LDA gives W35C37 (space group Cm) a B0 of 409 GPa. HSE06 predicts that Al10 Gd12 Mg3 O48 Si6 (space group R-3) has a calculated band gap Eg of 5.60 eV. r2SCAN+U gives the magnesium nickel titanium oxide MgNiTi3O8 (space group R-3m) an average volume per atom of 11.4 Å³/atom. DD-r2SCANH gives the cobalt aluminum oxide CoAlO3 (space group Pna2_1) a difference between the lowest direct and fundamental band gaps (E_dir − Eg) in DD-r2SCANH of 0.00 eV. r2SCAN+rVV10 predicts that Ca12HgPb3Sn4As6Se10 (space group P-3m1) has an average volume per atom of 26.5 Å³/atom. r2SCAN+rVV10 gives the calcium copper gallium arsenide Ca2CuGa2As3 (space group P-6m2) a formation energy of -0.83 eV per atom. HSE06 gives the barium lutetium oxide BaLu2O4 (space group Cmcm) a calculated band gap Eg of 4.42 eV. r2SCAN gives iron diboride (space group P2_1/m) a B0 of 328 GPa. r2SCAN gives Ba35GdGe16O4 (space group Pm) a mass per unit volume of 5.11 g/cm^3, an energy above the convex hull of competing phases of 52 meV per atom, an E_coh of 3.57 eV per atom and a N(EF) of 0.00 per eV per atom. HSE06 gives Sn3O2Br2 (space group P21/m) a calculated band gap Eg of 0.85 eV. r2SCAN gives intermetallic YHf2Re6(116) surface (space group I4_1/amd) a surface energy σ of 2.77 J/m². r2SCAN gives intermetallic ScVRu2(111) surface (space group Fm-3m) a surface energy σ of 2.73 J/m². r2SCAN, harmonic gives the scandium hafnium silicide Sc3Hf2Si3 (space group P6_3/mcm) a frequency of the lowest-lying optic mode at the Brillouin-zone centre (r²SCAN, imaginary taken as negative) of -24 cm⁻¹, a highest Γ-point phonon frequency without LO-TO splitting (r2SCAN) of 361 cm⁻¹, a DFT (r2SCAN) frequency of the lowest-lying period-doubling lattice mode (imaginary taken as negative) of -40 cm⁻¹, a wavenumber of the largest imaginary mode at the r²SCAN level (written as negative, 0 if absent) of -40 cm⁻¹ and a highest phonon frequency calculated with r2SCAN of 361 cm⁻¹. r2SCAN gives the rubidium palladium sulfide Rb2Pd3S4 (space group Fmmm) a formation energy of -0.86 eV per atom. LDA against the same mixture relaxed again gives the scandium cobalt ruthenium silicide ScCoRuSi (space group F-43m) (compare: mixture) a formation energy with respect to competing phases (LDA) of -5 meV per atom. r2SCAN predicts that Hf4Zr3SbO16 (space group P1) has a mass per unit volume of 8.23 g/cm^3, an energy above the convex hull of competing phases of 58 meV per atom and an E_coh of 7.21 eV per atom. HSEsol predicts that Mg6Zn7GaTe7Se7 (space group R3) has an average volume per atom of 27.1 Å³/atom. r2SCAN predicts that intermetallic ScGa3(20-21) surface (space group P6_3/mmc) has a work function φ of 4.12 eV. r2SCAN predicts that copper(I) hexafluorophosphate (space group R-3) has a magnetic moment of 0.00 μB per atom. G0W0 with spin-orbit coupling predicts that germania (space group Pnma) has a calculated band gap Eg of 5.24 eV. When GeO2 (rutile, P42/mnm) is measured, the band gap is 4.6 eV. r2SCAN gives the scandium titanium nitride Sc2Ti6N7 (space group Fm-3m) a calculated band gap Eg of 0.00 eV. r2SCAN+rVV10 gives Sr4Mg2WTeO12 (space group R-3) an average volume per atom of 12.3 Å³/atom. r2SCAN gives the zirconium titanium silicide Zr2Ti3Si4 (space group P4_12_12) an average vacancy-set energy of 2.79 eV. HSE06 predicts that Al2 F6 H3 Rb3 (space group P6_3/m) has a calculated minimum vertical gap between the valence and conduction bands of 5.11 eV.